Computed values

t-HfO$_2$, Er substitutional on Hf
functional: HSE06
remark: the host's gap may be too narrow; set by a bond between the host's own atoms, which hardly bind the guest; not checked against measurements; 4f levels left out
(1−/1+) CTL above the VBM: 1.49 eV
(1−/1+) CTL below the CBM: 4.85 eV

c-BN, C-H pair ($\mathrm{C_{B}}$–$\mathrm{H_{i}}$), defect charge -2, near-Cs geometry, strictly C1
functional: r²SCAN
d(H–C) at the defect: 1.031 Å
net spin magnetic moment: 0 μ_B

RhCl3 adsorbed on Al/Rh-terminated RhAl(110) precovered with 7.9 CH3 per nm², 1.01 nm² cell
functional: rev-vdW-DF2
remark: an adsorbed state may be short-lived
d(Rh_ads–Al_surf), shortest: 2.42 Å
nearest-neighbor distance from adsorbate Rh to surface Rh: 2.75 Å
d(Cl_ads–Rh_surf), shortest: 2.49 Å
d(Cl_ads–Al_surf), shortest: 2.50 Å
d$_{max}$(Rh-Cl) within the adsorbate: 2.37 Å

amorphous InGaZnO4 of low density (5.24 g/cm³), O atom (bonded to 1 In and 2 Ga; 2.55 Å from the defect) at an O vacancy with one H 2.1 Å away (charge -1; as H on metal; the missing O was bonded to 2 Ga and 1 Zn; the metals nearest to the vacant site are Ga at 1.4 Å, Ga at 1.4 Å, Zn at 1.9 Å, Ga at 3.8 Å and In at 3.8 Å)
functional: r²SCAN
remark: not checked against measurements; a learned potential made the glass; metals trap two of the electrons, and in HSE06 such forms are almost never as stable as charge +1; without the cell's charged background, about 0.2 eV higher per unit of positive charge; with the core hole its sign may differ
O 1s binding energy shift without final-state effects, relative to the O average in the defect-free film: 0.02 eV
initial-state chemical shift of the O 1s XPS binding energy from the same atom's defect-free value: -0.15 eV

amorphous ternary oxide containing indium and zinc in a mole ratio of 1 to 1, Zn atom (neighbours O at 1.89, 1.93, 1.99 and 2.07 Å; nearest metal Zn at 2.82 Å; 2.58 Å from the defect) at interstitial H (charge +1; as a hydroxyl; nearest metals Zn at 2.3 Å, Zn at 2.3 Å, Zn at 2.6 Å, Zn at 2.9 Å and In at 3.0 Å)
functional: HSE06 ΔSCF on r2SCAN geometries
remark: not checked against measurements; a learned potential made the glass; without the cell's charged background, about 0.2 eV higher per unit of positive charge
Zn 2p chemical shift in binding energy, referenced to the average of all Zn sites in the defect-free film: 0.25 eV

amorphous SiO$_2$ terminated with free OH groups at 1.4 per nm², etch step (*O)SiF3 + H2O(g) → *OH + SiF3(OH)(g) (H2O breaking the last Si-O back bond; once the site has reacted with 2 HF), at the silicon atom originally bound to fluorine at 1.56, 1.57 and 1.58 Å and to oxygen at 1.59 Å, with the 1.59 Å bond being cleaved, 1.45 nm² slab model
functional: transition-state theory on r2SCAN+rVV10
remark: this method missed its lab check on barriers; a higher saddle may lie on the way; one patch of a glass that a learned potential made; one site of one small amorphous model; the surface is metastable, as it has a lower form
log10 of the rate of passage through the TS in s⁻¹ per free site from the gas-phase reactant at 1 Torr and 25 °C: -5.0
log10 of the rate of passage through the TS in s⁻¹ per free site from the gas-phase reactant at 1 Torr and 250 °C: -2.3
log10 of the rate of passage through the TS in s⁻¹ per free site from the gas-phase reactant at 1 Torr and 600 °C: -0.8
log10(k/s⁻¹) for barrier crossing from the adsorbed state at 25 °C: -3.9
log10(k/s⁻¹) for barrier crossing from the adsorbed state at 250 °C: 2.7
log10(k/s⁻¹) for barrier crossing from the adsorbed state at 600 °C: 6.2

clean NiSi(010) slab (Miller indices referred to the Pnma cell with b shortest), B atom (bonded to 3 H, and to Si and 2 Ni of the surface) of intact adsorbed BH3, adsorbate coverage of 0.89 per nm²
functional: RPBE ΔSCF on r2SCAN+rVV10 geometries
remark: its lab check passed, but had no case like this; the thin slab distorts; the surface is metastable, as it has a lower form
BE(B 1s) relative to the Fermi edge with single-line experimental calibration: 189.03 eV

AlH(CH$_3$)$_2$* → AlH(CH$_3$)* + CH$_3$* on Br-precovered, Al-terminated Al$_3$Ti(110) (8.6 Br/nm²), cell cross-section 1.4 nm^2
functional: r2SCAN+rVV10//rev-vdW-DF2
remark: the same calculation in rev-vdW-DF2 missed its lab check on clean surfaces' barriers; the layer has a lower arrangement that the search missed; the barrier may be far too high, as the path may not begin at the reactant's lowest pose; the surface itself rearranges; counts from the reactant's rearranged layer; may include a further rebuilding of the surface; only an estimate, as no saddle converged
apparent activation barrier, referenced to the gas-phase reactant: 0.51 eV

Hf/C co-doped Al$_{0.67}$Sc$_{0.33}$N (2.08% Hf on metal sites, 2.08% C on anion sites) constrained to the flat-layered hexagonal geometry, no applied stress, one SQS realization with cell contents Al$_{31}$Sc$_{16}$HfCN$_{47}$
functional: r2SCAN+rVV10
effective coordination number (ECN) of N: 4.6
mean interatomic distance from N to its bonded neighbors: 2.021 Å
effective coordination number (ECN) of C: 4.9
mean interatomic distance from C to its bonded neighbors: 2.011 Å

Si2N2O in Cmc21, Mn on Si's site, charge +1, spin 1, about C1 symmetry
functional: PBEsol on HSE06 geometries
total spin population on the Mn atoms: 1.64 electrons
total spin population on the N atoms: 0.23 electrons
total spin population on the O atoms: 0.06 electrons
total spin population on the Si atoms: 0.08 electrons

first intermediate in the aqueous oxidation of the Si-H bond of Si(SiH3)(SnH3)(OH)-H (a cluster model of SiGeSn) by peracetic acid, 3 further explicit waters, etchant at 1 mol/L, multistep oxidation; at this point: adduct
functional: ωB97M-V/SMD//B3LYP-D4
Si-H WBO (bond to leaving group): 0.86
net atomic charge of the silicon centre from intrinsic atomic orbitals: 0.93 e
partial charge on the leaving hydrogen from intrinsic atomic orbital analysis: -0.18 e

BCl$_3$ adsorbed on the bare (111) surface of Si in a (2×2) adatom plus rest-atom reconstruction, coverage 0.65 per nm², reacted: split into BCl2 (on Si) and Cl (on Si), 1 B-Cl bond opened
functional: RPBE-D3//r2SCAN+rVV10
remark: the same calculation in r2SCAN+rVV10 missed its lab check; other products may be lower
adsorption energy with surface reaction, referenced to the gas-phase molecule (exothermic negative): -1.68 eV